Calculated properties

compound & symmetry & case & theory & result \\
\hline
Sn2Ge2TeSe7 & - & sheet & r2SCAN & energy of formation -0.2 eV per atom \\
SnCdO$_3$ & #155 & - & PBEsol & volume 13 Å³ per atom \\